Relaxed structures from a DFT study of NH2NH adsorbed on Ru(10-15) precovered with 0.6 cymene per nm²

They can include metastable forms and reference structures, such as a clean host or a free molecule. Learned potentials proposed many of the starting structures, and made any amorphous part.

A slab (C10H17N2Ru100), relaxed in rev-vdW-DF2 with the first 50 atoms held:
129
Lattice="14.2115 0 0 -6.4626 11.9131 0 0 0 25" pbc="T T F"
Ru 7.378 0.919 6
Ru 6.086 3.301 6
Ru 4.793 5.684 6
Ru 3.501 8.067 6
Ru 2.208 10.449 6
Ru 0.273 0.148 6.134
Ru -1.02 2.53 6.134
Ru -2.312 4.913 6.134
Ru -3.605 7.296 6.134
Ru -4.897 9.678 6.134
Ru 4.793 1.058 6.803
Ru 3.501 3.441 6.803
Ru 2.208 5.824 6.803
Ru 0.916 8.206 6.803
Ru -0.377 10.589 6.803
Ru 11.899 0.287 6.937
Ru 10.607 2.67 6.937
Ru 9.314 5.053 6.937
Ru 8.022 7.435 6.937
Ru 6.729 9.818 6.937
Ru 2.208 1.198 7.607
Ru 0.916 3.581 7.607
Ru -0.377 5.963 7.607
Ru -1.669 8.346 7.607
Ru -2.962 10.729 7.607
Ru 9.314 0.427 7.741
Ru 8.022 2.81 7.741
Ru 6.729 5.192 7.741
Ru 5.437 7.575 7.741
Ru 4.144 9.957 7.741
Ru -0.377 1.338 8.411
Ru -1.669 3.72 8.411
Ru -2.962 6.103 8.411
Ru -4.254 8.485 8.411
Ru -5.547 10.868 8.411
Ru 6.729 0.567 8.544
Ru 5.437 2.949 8.544
Ru 4.144 5.332 8.544
Ru 2.852 7.714 8.544
Ru 1.559 10.097 8.544
Ru 11.25 1.477 9.214
Ru 9.957 3.86 9.214
Ru 8.665 6.242 9.214
Ru 7.372 8.625 9.214
Ru 6.08 11.008 9.214
Ru 4.144 0.706 9.348
Ru 2.852 3.089 9.348
Ru 1.559 5.471 9.348
Ru 0.267 7.854 9.348
Ru -1.026 10.237 9.348
Ru 8.666 1.609 10.004
Ru 7.376 4.016 10.02
Ru 6.116 6.386 10.038
Ru 4.801 8.762 10.012
Ru 3.5 11.146 10.006
Ru 1.568 0.851 10.121
Ru 0.27 3.24 10.127
Ru -1.019 5.61 10.123
Ru -2.308 8.002 10.109
Ru -3.604 10.387 10.12
Ru 6.079 1.754 10.799
Ru 4.781 4.14 10.788
Ru 3.494 6.525 10.798
Ru 2.2 8.905 10.796
Ru 0.912 11.287 10.794
Ru 10.589 5.744 10.933
Ru 9.299 8.13 10.933
Ru 7.996 10.521 10.949
Ru 13.182 0.987 10.96
Ru 11.878 3.367 10.97
Ru 3.474 1.886 11.645
Ru 2.184 4.272 11.641
Ru 0.89 6.647 11.647
Ru -0.401 9.033 11.649
Ru -1.692 11.42 11.641
Ru 10.58 1.116 11.707
Ru 9.303 3.466 11.681
Ru 5.417 10.633 11.71
Ru 6.705 8.277 11.754
Ru 8.004 5.843 11.886
Ru 0.913 2.051 12.321
Ru -0.45 4.427 12.345
Ru -1.693 6.792 12.332
Ru -2.985 9.202 12.333
Ru -4.283 11.533 12.329
Ru 7.962 1.245 12.473
Ru 6.652 3.582 12.475
Ru 5.359 6.009 12.48
Ru 4.09 8.381 12.473
Ru 2.795 10.771 12.474
Ru 11.229 4.633 13.13
Ru 10.058 7.022 13.066
Ru 8.732 9.35 13.078
Ru 5.472 1.42 13.239
Ru 12.557 2.191 13.168
Ru 4.196 3.817 13.233
Ru 2.891 6.19 13.236
Ru 1.602 8.572 13.233
Ru 0.31 10.957 13.232
Ru 7.422 11.725 13.165
N 8.664 5.814 13.949
H 1.785 2.687 14.329
H 8.84 3.795 14.305
N 9.413 4.654 14.441
H 7.969 6.114 14.643
H 3.461 11.596 14.709
H 0.437 4.581 15.144
H 4.461 10.159 15.102
C 11.982 0.13 15.19
C 11.872 1.555 15.186
C 0.233 0.337 15.27
C 0.129 1.766 15.31
C -1.16 2.368 15.33
C 4.288 11.217 15.346
C 6.797 11.434 15.267
H 10.89 1.988 15.393
C 1.38 2.614 15.385
H 9.618 4.784 15.443
H 6.859 10.376 15.533
H -5.279 11.785 15.527
H -1.261 3.407 15.638
H 2.868 1.034 15.743
C 1.13 4.056 15.822
H 2.08 4.615 15.798
C 2.511 1.97 16.196
H 3.371 2.657 16.228
H 3.927 11.282 16.388
H 0.73 4.102 16.848
H 2.192 1.767 17.231

A slab (C10H17N2Ru100), relaxed in rev-vdW-DF2 with the first 50 atoms held:
129
Lattice="14.2115 0 0 -6.4626 11.9131 0 0 0 25" pbc="T T F"
Ru 7.378 0.919 6
Ru 6.086 3.301 6
Ru 4.793 5.684 6
Ru 3.501 8.067 6
Ru 2.208 10.449 6
Ru 0.273 0.148 6.134
Ru -1.02 2.53 6.134
Ru -2.312 4.913 6.134
Ru -3.605 7.296 6.134
Ru -4.897 9.678 6.134
Ru 4.793 1.058 6.803
Ru 3.501 3.441 6.803
Ru 2.208 5.824 6.803
Ru 0.916 8.206 6.803
Ru -0.377 10.589 6.803
Ru 11.899 0.287 6.937
Ru 10.607 2.67 6.937
Ru 9.314 5.053 6.937
Ru 8.022 7.435 6.937
Ru 6.729 9.818 6.937
Ru 2.208 1.198 7.607
Ru 0.916 3.581 7.607
Ru -0.377 5.963 7.607
Ru -1.669 8.346 7.607
Ru -2.962 10.729 7.607
Ru 9.314 0.427 7.741
Ru 8.022 2.81 7.741
Ru 6.729 5.192 7.741
Ru 5.437 7.575 7.741
Ru 4.144 9.957 7.741
Ru -0.377 1.338 8.411
Ru -1.669 3.72 8.411
Ru -2.962 6.103 8.411
Ru -4.254 8.485 8.411
Ru -5.547 10.868 8.411
Ru 6.729 0.567 8.544
Ru 5.437 2.949 8.544
Ru 4.144 5.332 8.544
Ru 2.852 7.714 8.544
Ru 1.559 10.097 8.544
Ru 11.25 1.477 9.214
Ru 9.957 3.86 9.214
Ru 8.665 6.242 9.214
Ru 7.372 8.625 9.214
Ru 6.08 11.008 9.214
Ru 4.144 0.706 9.348
Ru 2.852 3.089 9.348
Ru 1.559 5.471 9.348
Ru 0.267 7.854 9.348
Ru -1.026 10.237 9.348
Ru 8.668 1.611 10.008
Ru 7.374 4.014 10.019
Ru 6.113 6.382 10.037
Ru 4.799 8.762 10.013
Ru 3.5 11.146 10.005
Ru 1.566 0.852 10.123
Ru 0.273 3.234 10.13
Ru -1.016 5.615 10.123
Ru -2.308 8.001 10.111
Ru -3.601 10.385 10.121
Ru 6.08 1.755 10.8
Ru 4.782 4.141 10.789
Ru 3.496 6.524 10.8
Ru 2.204 8.909 10.796
Ru 0.914 11.286 10.793
Ru 13.184 0.995 10.934
Ru 10.59 5.743 10.935
Ru 9.303 8.142 10.939
Ru 8.002 10.518 10.946
Ru 11.878 3.367 10.96
Ru 3.471 1.881 11.647
Ru 2.176 4.271 11.648
Ru 0.897 6.653 11.643
Ru -1.689 11.422 11.638
Ru 10.574 1.117 11.713
Ru 9.304 3.469 11.679
Ru 6.706 8.271 11.727
Ru -0.4 9.033 11.65
Ru 5.409 10.626 11.715
Ru 8 5.843 11.882
Ru 0.929 2.055 12.34
Ru -0.446 4.438 12.336
Ru -1.694 6.794 12.332
Ru -2.985 9.196 12.335
Ru -4.28 11.529 12.329
Ru 7.966 1.241 12.475
Ru 6.647 3.584 12.477
Ru 5.355 6.007 12.483
Ru 4.091 8.389 12.478
Ru 2.8 10.77 12.475
Ru 11.227 4.624 13.125
Ru 10.065 7.014 13.064
Ru 8.731 9.359 13.107
Ru 7.41 11.727 13.139
Ru 5.472 1.42 13.239
Ru 12.587 2.226 13.166
Ru 4.182 3.811 13.235
Ru 2.891 6.191 13.238
Ru 1.609 8.58 13.234
Ru 0.316 10.959 13.231
N 8.662 5.813 13.945
H 8.831 3.79 14.29
N 9.404 4.649 14.434
H 7.389 8.651 14.454
H 7.957 6.099 14.636
H 4.621 11.834 14.883
C 12.053 0.417 14.984
C 0.275 1.691 14.979
H 1.252 2.194 14.961
C 0.262 0.265 15.185
C 12.064 1.827 15.23
C -0.886 2.511 15.23
C 6.747 11.496 15.199
H 0.119 4.426 15.277
H 9.604 4.771 15.437
H 5.579 9.736 15.382
H 11.146 2.327 15.547
C 7.622 9.107 15.465
H 8.646 9.53 15.519
H -5.273 11.691 15.493
H -1.611 4.506 15.668
C -0.702 3.896 15.787
C 6.528 10.12 15.803
H 7.61 8.245 16.151
H -0.454 3.844 16.863
C 6.361 10.26 17.327
H 5.562 10.975 17.569
H 6.102 9.291 17.78
H 7.294 10.619 17.79

A slab (C10H17N2Ru100), relaxed in rev-vdW-DF2 with the first 50 atoms held:
129
Lattice="14.2115 0 0 -6.4626 11.9131 0 0 0 25" pbc="T T F"
Ru 7.378 0.919 6
Ru 6.086 3.301 6
Ru 4.793 5.684 6
Ru 3.501 8.067 6
Ru 2.208 10.449 6
Ru 0.273 0.148 6.134
Ru -1.02 2.53 6.134
Ru -2.312 4.913 6.134
Ru -3.605 7.296 6.134
Ru -4.897 9.678 6.134
Ru 4.793 1.058 6.803
Ru 3.501 3.441 6.803
Ru 2.208 5.824 6.803
Ru 0.916 8.206 6.803
Ru -0.377 10.589 6.803
Ru 11.899 0.287 6.937
Ru 10.607 2.67 6.937
Ru 9.314 5.053 6.937
Ru 8.022 7.435 6.937
Ru 6.729 9.818 6.937
Ru 2.208 1.198 7.607
Ru 0.916 3.581 7.607
Ru -0.377 5.963 7.607
Ru -1.669 8.346 7.607
Ru -2.962 10.729 7.607
Ru 9.314 0.427 7.741
Ru 8.022 2.81 7.741
Ru 6.729 5.192 7.741
Ru 5.437 7.575 7.741
Ru 4.144 9.957 7.741
Ru -0.377 1.338 8.411
Ru -1.669 3.72 8.411
Ru -2.962 6.103 8.411
Ru -4.254 8.485 8.411
Ru -5.547 10.868 8.411
Ru 6.729 0.567 8.544
Ru 5.437 2.949 8.544
Ru 4.144 5.332 8.544
Ru 2.852 7.714 8.544
Ru 1.559 10.097 8.544
Ru 11.25 1.477 9.214
Ru 9.957 3.86 9.214
Ru 8.665 6.242 9.214
Ru 7.372 8.625 9.214
Ru 6.08 11.008 9.214
Ru 4.144 0.706 9.348
Ru 2.852 3.089 9.348
Ru 1.559 5.471 9.348
Ru 0.267 7.854 9.348
Ru -1.026 10.237 9.348
Ru 8.671 1.622 10.008
Ru 7.379 4.005 10.009
Ru 6.091 6.387 10.01
Ru 4.799 8.77 10.015
Ru 3.502 11.15 10.009
Ru 1.565 0.857 10.12
Ru 0.276 3.227 10.125
Ru -1.019 5.619 10.122
Ru -2.312 7.997 10.126
Ru -3.597 10.377 10.109
Ru 6.079 1.756 10.8
Ru 4.791 4.142 10.795
Ru 3.494 6.522 10.795
Ru 2.201 8.909 10.797
Ru 0.912 11.287 10.796
Ru 9.287 8.121 10.933
Ru 8.014 10.506 10.937
Ru 13.17 0.988 10.952
Ru 11.89 3.367 10.958
Ru 10.588 5.732 10.957
Ru 3.476 1.885 11.65
Ru 2.185 4.268 11.647
Ru 0.894 6.658 11.643
Ru -1.691 11.415 11.65
Ru 10.59 1.104 11.709
Ru 9.285 3.506 11.714
Ru 8.004 5.885 11.736
Ru 6.713 8.268 11.732
Ru -0.408 9.034 11.65
Ru 5.422 10.652 11.718
Ru 0.885 1.99 12.339
Ru -0.372 4.425 12.322
Ru -1.73 6.81 12.333
Ru -3.025 9.172 12.342
Ru -4.258 11.563 12.309
Ru 7.966 1.242 12.475
Ru 6.672 3.625 12.473
Ru 5.388 6.007 12.472
Ru 4.088 8.389 12.477
Ru 2.803 10.764 12.471
Ru 9.989 7.006 13.094
Ru 8.695 9.401 13.147
Ru 7.479 11.686 13.121
Ru 5.479 1.435 13.238
Ru 12.58 2.182 13.166
Ru 4.188 3.816 13.232
Ru 11.269 4.578 13.161
Ru 2.919 6.203 13.234
Ru 1.61 8.579 13.234
Ru 0.312 10.957 13.234
H 0.46 5.075 14.291
H 8.596 2.099 14.685
H 5.929 9.656 14.742
N 7.776 10.406 14.756
H 9.586 0.656 15.098
C 10.655 2.533 15.18
C 10.556 3.959 15.186
H -0.852 6.962 15.165
C 9.416 1.716 15.329
C 11.926 1.907 15.258
C -1.094 2.714 15.265
C -1.186 4.145 15.29
C -2.469 4.761 15.325
H 9.579 4.405 15.386
C 0.075 4.981 15.355
H 11.979 0.848 15.526
H -0.15 2.243 15.53
N 6.63 9.888 15.46
H -5.784 10.756 15.464
H 1.559 3.386 15.645
H -2.561 5.799 15.639
C -0.154 6.418 15.822
H 0.801 6.968 15.795
H 6.893 8.998 15.903
C 1.22 4.315 16.126
H 2.085 4.995 16.153
H 9.046 1.793 16.368
H -0.539 6.447 16.854
H 0.924 4.091 17.163

A slab (C10H17N2Ru100), relaxed in rev-vdW-DF2 with the first 50 atoms held:
129
Lattice="14.2115 0 0 -6.4626 11.9131 0 0 0 25" pbc="T T F"
Ru 7.378 0.919 6
Ru 6.086 3.301 6
Ru 4.793 5.684 6
Ru 3.501 8.067 6
Ru 2.208 10.449 6
Ru 0.273 0.148 6.134
Ru -1.02 2.53 6.134
Ru -2.312 4.913 6.134
Ru -3.605 7.296 6.134
Ru -4.897 9.678 6.134
Ru 4.793 1.058 6.803
Ru 3.501 3.441 6.803
Ru 2.208 5.824 6.803
Ru 0.916 8.206 6.803
Ru -0.377 10.589 6.803
Ru 11.899 0.287 6.937
Ru 10.607 2.67 6.937
Ru 9.314 5.053 6.937
Ru 8.022 7.435 6.937
Ru 6.729 9.818 6.937
Ru 2.208 1.198 7.607
Ru 0.916 3.581 7.607
Ru -0.377 5.963 7.607
Ru -1.669 8.346 7.607
Ru -2.962 10.729 7.607
Ru 9.314 0.427 7.741
Ru 8.022 2.81 7.741
Ru 6.729 5.192 7.741
Ru 5.437 7.575 7.741
Ru 4.144 9.957 7.741
Ru -0.377 1.338 8.411
Ru -1.669 3.72 8.411
Ru -2.962 6.103 8.411
Ru -4.254 8.485 8.411
Ru -5.547 10.868 8.411
Ru 6.729 0.567 8.544
Ru 5.437 2.949 8.544
Ru 4.144 5.332 8.544
Ru 2.852 7.714 8.544
Ru 1.559 10.097 8.544
Ru 11.25 1.477 9.214
Ru 9.957 3.86 9.214
Ru 8.665 6.242 9.214
Ru 7.372 8.625 9.214
Ru 6.08 11.008 9.214
Ru 4.144 0.706 9.348
Ru 2.852 3.089 9.348
Ru 1.559 5.471 9.348
Ru 0.267 7.854 9.348
Ru -1.026 10.237 9.348
Ru 8.668 1.611 10.007
Ru 7.374 4.014 10.02
Ru 6.113 6.382 10.037
Ru 4.799 8.762 10.013
Ru 3.499 11.146 10.005
Ru 1.566 0.852 10.123
Ru 0.273 3.234 10.13
Ru -1.016 5.615 10.124
Ru -2.308 8.001 10.111
Ru -3.602 10.386 10.121
Ru 6.08 1.755 10.8
Ru 4.781 4.141 10.789
Ru 3.495 6.524 10.8
Ru 2.204 8.909 10.796
Ru 0.914 11.286 10.793
Ru 13.183 0.995 10.934
Ru 10.589 5.743 10.935
Ru 9.304 8.142 10.939
Ru 8.002 10.519 10.946
Ru 11.878 3.367 10.961
Ru 3.47 1.881 11.647
Ru 2.176 4.272 11.648
Ru 0.897 6.653 11.643
Ru -0.4 9.033 11.65
Ru -1.689 11.423 11.638
Ru 10.574 1.118 11.713
Ru 9.304 3.469 11.679
Ru 6.706 8.272 11.729
Ru 5.408 10.626 11.714
Ru 8 5.843 11.882
Ru 0.928 2.056 12.339
Ru -0.446 4.437 12.336
Ru -1.694 6.794 12.332
Ru -2.984 9.196 12.335
Ru -4.281 11.531 12.33
Ru 7.965 1.241 12.475
Ru 6.647 3.584 12.477
Ru 5.354 6.007 12.483
Ru 4.091 8.389 12.478
Ru 2.8 10.77 12.475
Ru 11.227 4.625 13.125
Ru 10.065 7.014 13.064
Ru 8.733 9.361 13.107
Ru 7.407 11.726 13.138
Ru 5.472 1.42 13.239
Ru 12.586 2.225 13.168
Ru 4.182 3.811 13.235
Ru 2.89 6.191 13.238
Ru 1.608 8.581 13.234
Ru 0.316 10.959 13.231
N 8.661 5.814 13.945
H 8.827 3.79 14.286
N 9.401 4.649 14.432
H 7.437 8.643 14.481
H 7.955 6.099 14.635
H 4.631 11.762 14.866
C 12.045 0.377 14.975
C 0.219 1.737 14.993
H 1.179 2.272 14.98
C 0.255 0.306 15.179
C 12.006 1.788 15.213
C -0.967 2.513 15.25
C 6.762 11.496 15.203
H -0.017 4.454 15.341
H 9.599 4.769 15.436
H 5.638 9.713 15.433
H 11.064 2.256 15.505
C 7.695 9.128 15.473
H 8.71 9.579 15.481
H -5.264 11.763 15.485
H -1.759 4.485 15.678
C -0.838 3.897 15.822
C 6.588 10.122 15.827
H 7.731 8.283 16.179
H -0.624 3.845 16.906
C 6.454 10.277 17.352
H 5.646 10.979 17.604
H 6.225 9.309 17.823
H 7.389 10.661 17.79

A slab (C10H14Ru100), relaxed in rev-vdW-DF2 with the first 50 atoms held:
124
Lattice="14.2115 0 0 -6.4626 11.9131 0 0 0 25" pbc="T T F"
Ru 7.378 0.919 6
Ru 6.086 3.301 6
Ru 4.793 5.684 6
Ru 3.501 8.067 6
Ru 2.208 10.449 6
Ru 0.273 0.148 6.134
Ru -1.02 2.53 6.134
Ru -2.312 4.913 6.134
Ru -3.605 7.296 6.134
Ru -4.897 9.678 6.134
Ru 4.793 1.058 6.803
Ru 3.501 3.441 6.803
Ru 2.208 5.824 6.803
Ru 0.916 8.206 6.803
Ru -0.377 10.589 6.803
Ru 11.899 0.287 6.937
Ru 10.607 2.67 6.937
Ru 9.314 5.053 6.937
Ru 8.022 7.435 6.937
Ru 6.729 9.818 6.937
Ru 2.208 1.198 7.607
Ru 0.916 3.581 7.607
Ru -0.377 5.963 7.607
Ru -1.669 8.346 7.607
Ru -2.962 10.729 7.607
Ru 9.314 0.427 7.741
Ru 8.022 2.81 7.741
Ru 6.729 5.192 7.741
Ru 5.437 7.575 7.741
Ru 4.144 9.957 7.741
Ru -0.377 1.338 8.411
Ru -1.669 3.72 8.411
Ru -2.962 6.103 8.411
Ru -4.254 8.485 8.411
Ru -5.547 10.868 8.411
Ru 6.729 0.567 8.544
Ru 5.437 2.949 8.544
Ru 4.144 5.332 8.544
Ru 2.852 7.714 8.544
Ru 1.559 10.097 8.544
Ru 11.25 1.477 9.214
Ru 9.957 3.86 9.214
Ru 8.665 6.242 9.214
Ru 7.372 8.625 9.214
Ru 6.08 11.008 9.214
Ru 4.144 0.706 9.348
Ru 2.852 3.089 9.348
Ru 1.559 5.471 9.348
Ru 0.267 7.854 9.348
Ru -1.026 10.237 9.348
Ru 8.671 1.625 10.012
Ru 7.382 4.005 10.013
Ru 6.09 6.385 10.013
Ru 4.794 8.766 10.009
Ru 3.498 11.151 10.005
Ru 1.568 0.848 10.123
Ru 0.276 3.229 10.122
Ru -1.013 5.615 10.121
Ru -2.307 8.001 10.111
Ru -3.6 10.382 10.124
Ru 6.082 1.757 10.797
Ru 4.786 4.141 10.797
Ru 3.495 6.526 10.798
Ru 2.203 8.908 10.797
Ru 0.91 11.288 10.798
Ru 13.187 0.991 10.933
Ru 10.583 5.744 10.937
Ru 9.299 8.127 10.939
Ru 8.007 10.514 10.946
Ru 11.881 3.35 10.952
Ru 3.472 1.883 11.648
Ru 2.181 4.276 11.65
Ru 0.894 6.657 11.647
Ru -1.692 11.416 11.65
Ru 10.573 1.125 11.716
Ru 9.295 3.501 11.738
Ru 7.999 5.881 11.745
Ru 6.706 8.264 11.719
Ru -0.399 9.036 11.651
Ru 5.406 10.629 11.71
Ru 0.931 2.053 12.33
Ru -0.426 4.432 12.322
Ru -1.714 6.793 12.326
Ru -2.999 9.16 12.333
Ru -4.28 11.53 12.332
Ru 7.97 1.24 12.473
Ru 6.674 3.624 12.474
Ru 5.382 6.008 12.474
Ru 4.092 8.392 12.475
Ru 2.797 10.77 12.473
Ru 11.29 4.628 13.084
Ru 10.007 6.955 13.086
Ru 8.726 9.335 13.112
Ru 7.406 11.723 13.132
Ru 5.479 1.435 13.234
Ru 12.588 2.226 13.171
Ru 4.192 3.814 13.236
Ru 2.901 6.196 13.236
Ru 1.613 8.582 13.237
Ru 0.315 10.969 13.237
H 7.496 8.617 14.532
H 4.595 11.683 14.793
C 11.981 0.341 14.931
C 0.077 1.821 15.04
H 1.008 2.403 15.053
C 0.185 0.383 15.173
C 11.866 1.746 15.172
C 6.728 11.512 15.181
C -1.146 2.526 15.294
H 10.887 2.174 15.395
H 5.67 9.691 15.422
H -0.305 4.511 15.471
C 7.747 9.177 15.486
H 8.74 9.672 15.452
H -5.321 11.885 15.502
H -2.076 4.449 15.667
C 6.603 10.138 15.817
C -1.133 3.911 15.877
H 7.837 8.364 16.223
H -1.016 3.861 16.975
C 6.451 10.305 17.339
H 5.617 10.982 17.577
H 6.252 9.335 17.818
H 7.368 10.726 17.779
